Relaxed structures from a DFT study of aniline adsorbed on β-Si3N4(0001) with 6.0 Cl and 6.0 NH per nm²

They can include metastable forms and reference structures, such as a clean host or a free molecule. Learned potentials proposed many of the starting structures, and made any amorphous part.

A slab (C6Cl9H34N61Si45), relaxed in r2SCAN+rVV10 with the first 60 atoms held:
155
Lattice="13.1581 0 0 -6.5791 11.3953 0 0 0 30" pbc="T T F"
H 10.907 0.976 5
H 6.859 1.361 5
H 1.971 1.461 5
H 4.328 4.775 5
H 0.28 5.159 5
H 8.55 5.26 5
H -2.251 8.573 5
H 6.859 8.957 5
H 1.971 9.058 5
H 4.546 1.866 5.36
H -0.657 2.727 5.36
H 9.268 3.005 5.359
H -2.033 5.664 5.36
H 5.922 6.525 5.36
H 2.689 6.803 5.359
H 4.546 9.463 5.36
H -0.657 10.323 5.36
H -3.89 10.602 5.359
N 8.772 0 6.197
Si 10.487 0.212 6.197
Si 7.731 1.379 6.197
Si 1.52 2.207 6.197
N -0.203 2.392 6.197
N 4.609 2.426 6.197
N 8.752 2.779 6.197
N 2.193 3.798 6.197
Si 3.908 4.011 6.197
Si 1.152 5.177 6.197
Si 8.099 6.006 6.197
N -1.97 6.225 6.197
N 6.376 6.191 6.197
N 2.173 6.577 6.197
N -4.386 7.597 6.197
Si -2.672 7.809 6.197
Si 7.731 8.975 6.197
Si 1.52 9.804 6.197
N -0.203 9.989 6.197
N 4.609 10.023 6.197
N -4.406 10.375 6.197
N 4.386 0 7.649
N 10.985 1.02 7.649
N 1.97 1.372 7.649
N 6.782 1.406 7.649
Si 5.059 1.591 7.649
Si -1.152 2.42 7.649
Si 9.251 3.586 7.649
N -2.193 3.799 7.649
N 4.406 4.818 7.649
N 0.203 5.205 7.649
N 8.549 5.171 7.649
Si -1.52 5.389 7.649
Si 5.427 6.218 7.649
Si 2.672 7.384 7.649
N 4.386 7.597 7.649
N -2.173 8.617 7.649
N 1.97 8.969 7.649
N 6.782 9.003 7.649
Si 5.059 9.188 7.649
Si -1.152 10.017 7.649
Si -3.908 11.183 7.649
N 8.772 0 9.104
Si 10.489 0.205 9.098
Si 7.736 1.384 9.097
Si 1.512 2.209 9.097
N -0.214 2.389 9.097
N 4.617 2.418 9.098
N 8.755 2.789 9.097
N 2.193 3.799 9.106
Si 3.909 4.003 9.098
Si 1.156 5.183 9.098
Si 8.091 6.008 9.098
N -1.962 6.217 9.097
N 6.364 6.186 9.098
N 2.177 6.588 9.098
N -4.386 7.597 9.104
Si -2.669 7.803 9.099
Si 7.736 8.981 9.099
Si 1.512 9.806 9.099
N -0.214 9.986 9.098
N 4.618 10.015 9.098
N -4.404 10.387 9.098
N 10.969 1.026 10.55
N 1.981 1.383 10.549
N 6.786 1.39 10.548
N 4.386 -0.001 10.647
Si 5.069 1.585 10.557
Si -1.162 2.414 10.555
Si 9.248 3.598 10.556
N -2.194 3.799 10.645
N 4.39 4.822 10.552
N 0.207 5.188 10.551
N 8.56 5.182 10.55
Si -1.51 5.387 10.558
Si 5.42 6.211 10.558
Si 2.67 7.396 10.558
N 4.387 7.597 10.649
N -2.19 8.621 10.55
N 1.984 8.981 10.551
N 6.787 8.987 10.552
Si 5.071 9.185 10.558
Si -1.16 10.008 10.559
Si -3.909 11.193 10.558
N -0.144 2.396 11.92
N 4.576 2.476 11.923
N 8.723 2.725 11.92
N 6.437 6.188 11.925
N -2.002 6.278 11.922
N 2.144 6.523 11.923
N -0.142 9.989 11.924
N 4.58 10.077 11.923
N -4.434 10.321 11.924
Si 10.466 0.22 11.992
Si 7.737 1.356 11.987
Si 1.534 2.224 11.988
Si 3.885 4.015 11.991
Si 1.156 5.156 11.993
Si 8.117 6.022 11.993
Si -2.691 7.819 11.997
Si 7.737 8.953 11.994
Si 1.536 9.82 11.994
N 8.774 0 12.058
N 2.193 3.799 12.062
N -4.386 7.596 12.058
H 4.564 1.942 12.784
H -0.6 2.66 12.783
H 9.181 2.987 12.784
H -2 5.751 12.786
H 5.984 6.471 12.785
H 2.591 6.797 12.789
H 4.583 9.551 12.787
H -0.602 10.232 12.793
H -3.956 10.564 12.783
Cl 10.967 1.1 13.796
Cl 2.039 1.337 13.786
Cl 6.72 1.341 13.785
Cl 4.389 4.886 13.805
Cl 8.627 5.146 13.797
Cl 0.147 5.152 13.799
Cl -2.197 8.699 13.793
Cl 2.045 8.949 13.8
Cl 6.726 8.947 13.799
H 3.566 2.497 15.965
H 5.239 2.509 16.018
N 4.392 2.113 16.394
H 2.25 0.567 16.625
C 4.395 0.741 16.592
C 3.191 0.035 16.714
C 5.598 0.04 16.743
H 6.539 0.575 16.67
C -3.382 10.067 16.97
C -0.987 10.072 16.998
C -2.185 9.374 17.114
H -4.326 9.541 17.058
H -0.044 9.55 17.109
H -2.185 8.31 17.311

A slab (C6Cl9H34N61Si45), relaxed in r2SCAN+rVV10 with the first 60 atoms held:
155
Lattice="13.1581 0 0 -6.5791 11.3953 0 0 0 30" pbc="T T F"
H 10.907 0.976 5
H 6.859 1.361 5
H 1.971 1.461 5
H 4.328 4.775 5
H 0.28 5.159 5
H 8.55 5.26 5
H -2.251 8.573 5
H 6.859 8.957 5
H 1.971 9.058 5
H 4.546 1.866 5.36
H -0.657 2.727 5.36
H 9.268 3.005 5.359
H -2.033 5.664 5.36
H 5.922 6.525 5.36
H 2.689 6.803 5.359
H 4.546 9.463 5.36
H -0.657 10.323 5.36
H -3.89 10.602 5.359
N 8.772 0 6.197
Si 10.487 0.212 6.197
Si 7.731 1.379 6.197
Si 1.52 2.207 6.197
N -0.203 2.392 6.197
N 4.609 2.426 6.197
N 8.752 2.779 6.197
N 2.193 3.798 6.197
Si 3.908 4.011 6.197
Si 1.152 5.177 6.197
Si 8.099 6.006 6.197
N -1.97 6.225 6.197
N 6.376 6.191 6.197
N 2.173 6.577 6.197
N -4.386 7.597 6.197
Si -2.672 7.809 6.197
Si 7.731 8.975 6.197
Si 1.52 9.804 6.197
N -0.203 9.989 6.197
N 4.609 10.023 6.197
N -4.406 10.375 6.197
N 4.386 0 7.649
N 10.985 1.02 7.649
N 1.97 1.372 7.649
N 6.782 1.406 7.649
Si 5.059 1.591 7.649
Si -1.152 2.42 7.649
Si 9.251 3.586 7.649
N -2.193 3.799 7.649
N 4.406 4.818 7.649
N 0.203 5.205 7.649
N 8.549 5.171 7.649
Si -1.52 5.389 7.649
Si 5.427 6.218 7.649
Si 2.672 7.384 7.649
N 4.386 7.597 7.649
N -2.173 8.617 7.649
N 1.97 8.969 7.649
N 6.782 9.003 7.649
Si 5.059 9.188 7.649
Si -1.152 10.017 7.649
Si -3.908 11.183 7.649
N 8.772 0 9.104
Si 10.488 0.205 9.098
Si 7.735 1.384 9.098
Si 1.513 2.209 9.098
N -0.214 2.389 9.097
N 4.617 2.418 9.098
N 8.755 2.789 9.096
N 2.193 3.799 9.105
Si 3.91 4.004 9.099
Si 1.157 5.183 9.098
Si 8.091 6.008 9.098
N -1.962 6.217 9.096
N 6.364 6.188 9.098
N 2.176 6.589 9.098
N -4.386 7.597 9.106
Si -2.669 7.802 9.098
Si 7.736 8.982 9.099
Si 1.512 9.806 9.099
N -0.215 9.985 9.098
N 4.619 10.015 9.098
N -4.404 10.387 9.1
N 6.786 1.391 10.549
N 0.206 5.189 10.55
N 4.386 0 10.647
N 10.97 1.024 10.55
N 1.981 1.384 10.551
Si 5.07 1.587 10.558
Si -1.161 2.413 10.555
Si 9.248 3.596 10.556
N 10.964 3.797 10.642
N 4.389 4.825 10.551
N 8.561 5.182 10.55
Si -1.51 5.383 10.553
Si 5.418 6.212 10.558
Si 2.67 7.397 10.558
N 4.386 7.598 10.649
N -2.188 8.62 10.55
N 1.981 8.981 10.552
N 6.788 8.988 10.554
Si 5.071 9.185 10.559
Si -1.16 10.01 10.558
Si -3.909 11.194 10.561
N -0.144 2.397 11.92
N 4.575 2.479 11.923
N 8.724 2.724 11.92
N 6.437 6.191 11.923
N -2.006 6.27 11.918
N 2.141 6.527 11.923
N -0.143 9.993 11.924
N 4.58 10.078 11.924
N -4.431 10.322 11.929
Si 10.464 0.22 11.992
Si 7.732 1.358 11.995
Si 1.535 2.227 11.99
Si 3.886 4.017 11.993
Si 1.156 5.158 11.991
Si 8.116 6.02 11.992
Si -2.691 7.811 11.99
Si 7.74 8.954 11.994
Si 1.535 9.822 11.994
N 8.773 0.001 12.058
N 2.192 3.803 12.058
N -4.385 7.596 12.063
H 4.588 1.956 12.79
H -0.601 2.661 12.783
H 9.177 2.989 12.785
H -2.005 5.743 12.781
H 5.98 6.454 12.786
H 2.597 6.791 12.787
H 4.57 9.546 12.786
H -0.594 10.279 12.785
H -3.974 10.58 12.796
Cl 10.966 1.1 13.798
Cl 2.046 1.351 13.785
Cl 6.723 1.353 13.787
Cl 4.388 4.892 13.801
Cl 8.622 5.145 13.799
Cl 0.143 5.153 13.797
Cl -2.169 8.679 13.786
Cl 2.045 8.949 13.801
Cl 6.727 8.949 13.803
N -3.573 10.662 16.143
H -3.661 9.674 16.323
H -4.399 11.175 16.406
H -1.278 9.379 16.533
C -2.363 11.238 16.511
H 3.439 1.85 16.564
C 4.321 1.228 16.683
C -1.213 10.454 16.659
C 5.54 1.804 17.008
C 0.002 11.043 16.979
H 5.598 2.879 17.139
H 0.88 10.417 17.089
C 6.679 1.022 17.161
H 7.63 1.477 17.409

A slab (C6Cl9H34N61Si45), relaxed in r2SCAN+rVV10 with the first 60 atoms held:
155
Lattice="13.1581 0 0 -6.5791 11.3953 0 0 0 30" pbc="T T F"
H 10.907 0.976 5
H 6.859 1.361 5
H 1.971 1.461 5
H 4.328 4.775 5
H 0.28 5.159 5
H 8.55 5.26 5
H -2.251 8.573 5
H 6.859 8.957 5
H 1.971 9.058 5
H 4.546 1.866 5.36
H -0.657 2.727 5.36
H 9.268 3.005 5.359
H -2.033 5.664 5.36
H 5.922 6.525 5.36
H 2.689 6.803 5.359
H 4.546 9.463 5.36
H -0.657 10.323 5.36
H -3.89 10.602 5.359
N 8.772 0 6.197
Si 10.487 0.212 6.197
Si 7.731 1.379 6.197
Si 1.52 2.207 6.197
N -0.203 2.392 6.197
N 4.609 2.426 6.197
N 8.752 2.779 6.197
N 2.193 3.798 6.197
Si 3.908 4.011 6.197
Si 1.152 5.177 6.197
Si 8.099 6.006 6.197
N -1.97 6.225 6.197
N 6.376 6.191 6.197
N 2.173 6.577 6.197
N -4.386 7.597 6.197
Si -2.672 7.809 6.197
Si 7.731 8.975 6.197
Si 1.52 9.804 6.197
N -0.203 9.989 6.197
N 4.609 10.023 6.197
N -4.406 10.375 6.197
N 4.386 0 7.649
N 10.985 1.02 7.649
N 1.97 1.372 7.649
N 6.782 1.406 7.649
Si 5.059 1.591 7.649
Si -1.152 2.42 7.649
Si 9.251 3.586 7.649
N -2.193 3.799 7.649
N 4.406 4.818 7.649
N 0.203 5.205 7.649
N 8.549 5.171 7.649
Si -1.52 5.389 7.649
Si 5.427 6.218 7.649
Si 2.672 7.384 7.649
N 4.386 7.597 7.649
N -2.173 8.617 7.649
N 1.97 8.969 7.649
N 6.782 9.003 7.649
Si 5.059 9.188 7.649
Si -1.152 10.017 7.649
Si -3.908 11.183 7.649
N 8.772 0 9.106
Si 10.489 0.206 9.099
Si 7.736 1.384 9.098
Si 1.512 2.209 9.099
N -0.215 2.389 9.097
N 4.618 2.419 9.098
N 8.755 2.789 9.097
N 2.193 3.799 9.104
Si 3.909 4.003 9.099
Si 1.157 5.182 9.098
Si 8.091 6.008 9.098
N -1.962 6.217 9.097
N 6.364 6.187 9.098
N 2.175 6.589 9.098
N -4.387 7.597 9.104
Si -2.67 7.802 9.097
Si 7.735 8.981 9.099
Si 1.512 9.806 9.098
N -0.215 9.986 9.098
N 4.617 10.015 9.098
N -4.404 10.386 9.098
N 1.982 1.384 10.549
N 6.786 1.392 10.55
N -2.19 8.622 10.549
N 4.385 0.001 10.646
N 10.968 1.025 10.551
Si 5.068 1.588 10.558
Si -1.16 2.413 10.557
Si 9.25 3.598 10.555
N -2.192 3.799 10.645
N 4.389 4.822 10.552
N 0.207 5.191 10.551
N 8.561 5.182 10.55
Si -1.509 5.386 10.556
Si 5.418 6.21 10.558
Si 2.668 7.395 10.559
N 4.385 7.596 10.649
N 1.98 8.981 10.553
N 6.785 8.985 10.551
Si 5.069 9.183 10.558
Si -1.163 10.011 10.557
Si -3.911 11.195 10.559
N -0.142 2.394 11.921
N 4.576 2.478 11.924
N 8.726 2.725 11.92
N 6.436 6.188 11.923
N -2.002 6.278 11.921
N 2.14 6.526 11.925
N -0.146 9.994 11.924
N 4.576 10.075 11.923
N -4.436 10.321 11.923
Si 10.465 0.22 11.993
Si 7.737 1.359 11.989
Si 1.538 2.22 11.996
Si 3.884 4.016 11.994
Si 1.156 5.154 11.993
Si 8.114 6.02 11.992
Si -2.696 7.815 11.987
Si 7.735 8.954 11.994
Si 1.532 9.822 11.993
N 8.771 0.001 12.063
N 2.192 3.799 12.057
N 8.77 7.596 12.058
H 4.544 1.942 12.783
H -0.599 2.655 12.786
H 9.184 2.988 12.783
H -2.005 5.749 12.784
H 5.978 6.449 12.788
H 2.611 6.777 12.785
H 4.587 9.551 12.789
H -0.602 10.273 12.784
H -4 10.602 12.793
Cl 10.967 1.096 13.798
Cl 2.051 1.35 13.789
Cl 6.719 1.37 13.788
Cl 4.385 4.896 13.799
Cl 0.142 5.149 13.797
Cl 8.627 5.147 13.796
Cl -2.201 8.702 13.787
Cl 6.727 8.95 13.8
Cl 2.029 8.952 13.807
H 0.174 10.924 15.995
H -0.706 9.498 16.055
N -0.598 10.433 16.415
H 5.809 1.675 16.628
H -3.05 9.436 16.646
C -1.764 11.161 16.593
C 4.857 1.161 16.715
C -3.001 10.516 16.729
C 3.7 1.881 16.974
C -4.15 11.247 16.99
C 2.477 1.235 17.118
H 3.759 2.959 17.065
H -5.095 10.725 17.094
H 1.576 1.801 17.318

A slab (C6Cl9H34N61Si45), relaxed in r2SCAN+rVV10 with the first 60 atoms held:
155
Lattice="13.1581 0 0 -6.5791 11.3953 0 0 0 30" pbc="T T F"
H 10.907 0.976 5
H 6.859 1.361 5
H 1.971 1.461 5
H 4.328 4.775 5
H 0.28 5.159 5
H 8.55 5.26 5
H -2.251 8.573 5
H 6.859 8.957 5
H 1.971 9.058 5
H 4.546 1.866 5.36
H -0.657 2.727 5.36
H 9.268 3.005 5.359
H -2.033 5.664 5.36
H 5.922 6.525 5.36
H 2.689 6.803 5.359
H 4.546 9.463 5.36
H -0.657 10.323 5.36
H -3.89 10.602 5.359
N 8.772 0 6.197
Si 10.487 0.212 6.197
Si 7.731 1.379 6.197
Si 1.52 2.207 6.197
N -0.203 2.392 6.197
N 4.609 2.426 6.197
N 8.752 2.779 6.197
N 2.193 3.798 6.197
Si 3.908 4.011 6.197
Si 1.152 5.177 6.197
Si 8.099 6.006 6.197
N -1.97 6.225 6.197
N 6.376 6.191 6.197
N 2.173 6.577 6.197
N -4.386 7.597 6.197
Si -2.672 7.809 6.197
Si 7.731 8.975 6.197
Si 1.52 9.804 6.197
N -0.203 9.989 6.197
N 4.609 10.023 6.197
N -4.406 10.375 6.197
N 4.386 0 7.649
N 10.985 1.02 7.649
N 1.97 1.372 7.649
N 6.782 1.406 7.649
Si 5.059 1.591 7.649
Si -1.152 2.42 7.649
Si 9.251 3.586 7.649
N -2.193 3.799 7.649
N 4.406 4.818 7.649
N 0.203 5.205 7.649
N 8.549 5.171 7.649
Si -1.52 5.389 7.649
Si 5.427 6.218 7.649
Si 2.672 7.384 7.649
N 4.386 7.597 7.649
N -2.173 8.617 7.649
N 1.97 8.969 7.649
N 6.782 9.003 7.649
Si 5.059 9.188 7.649
Si -1.152 10.017 7.649
Si -3.908 11.183 7.649
N 8.772 0.001 9.105
Si 10.489 0.206 9.098
Si 7.736 1.385 9.098
Si 1.512 2.21 9.099
N -0.214 2.39 9.097
N 4.618 2.418 9.098
N 8.754 2.791 9.098
N 2.193 3.799 9.105
Si 3.909 4.003 9.098
Si 1.156 5.183 9.099
Si 8.092 6.008 9.098
N -1.961 6.217 9.098
N 6.365 6.187 9.097
N 2.175 6.588 9.098
N -4.386 7.598 9.105
Si -2.669 7.802 9.099
Si 7.736 8.981 9.098
Si 1.512 9.806 9.098
N -0.215 9.986 9.098
N 4.616 10.015 9.097
N -4.404 10.387 9.098
N 10.969 1.025 10.548
N 6.785 8.987 10.55
N 4.386 0.001 10.649
N 1.983 1.385 10.552
N 6.787 1.392 10.553
Si 5.069 1.588 10.558
Si -1.16 2.414 10.558
Si 9.249 3.598 10.558
N -2.193 3.799 10.647
N 4.391 4.822 10.551
N 0.207 5.19 10.551
N 8.56 5.183 10.55
Si -1.509 5.386 10.559
Si 5.418 6.211 10.556
Si 2.669 7.395 10.557
N 4.385 7.596 10.644
N -2.189 8.622 10.552
N 1.982 8.981 10.551
Si 5.068 9.182 10.555
Si -1.16 10.01 10.558
Si -3.91 11.195 10.558
N -0.142 2.397 11.922
N 4.579 2.48 11.924
N 8.724 2.727 11.926
N 6.435 6.194 11.92
N -2.003 6.278 11.924
N 2.143 6.525 11.923
N -0.141 9.991 11.923
N 4.573 10.072 11.917
N -4.438 10.324 11.923
Si 10.47 0.221 11.992
Si 7.741 1.358 11.99
Si 1.535 2.225 11.994
Si 3.885 4.019 11.993
Si 1.154 5.156 11.996
Si 8.114 6.024 11.99
Si -2.694 7.817 11.993
Si 7.734 8.955 11.992
Si 1.538 9.822 11.991
N 8.774 0.002 12.062
N 2.193 3.8 12.06
N -4.388 7.599 12.059
H 4.547 1.942 12.781
H -0.599 2.661 12.787
H 9.2 2.975 12.786
H -2.011 5.747 12.786
H 5.978 6.455 12.784
H 2.607 6.783 12.785
H 4.585 9.55 12.784
H -0.601 10.246 12.788
H -3.987 10.591 12.788
Cl 10.981 1.094 13.783
Cl 2.045 1.351 13.798
Cl 6.72 1.358 13.8
Cl 4.388 4.899 13.797
Cl 0.141 5.145 13.794
Cl 8.624 5.148 13.789
Cl -2.192 8.695 13.799
Cl 2.044 8.951 13.803
Cl 6.721 8.952 13.797
H 8.212 0.861 16.147
H 8.541 3.256 16.249
H 10.206 5.071 16.344
C 9.573 3.035 16.504
C 10.514 4.053 16.556
H 2.799 11.166 16.626
N 9 0.696 16.753
C 9.942 1.714 16.781
C -1.317 3.782 16.877
H -0.585 4.578 16.913
C 11.274 1.447 17.119
C -0.949 2.47 17.16
H 11.573 0.426 17.335
H 0.079 2.239 17.414
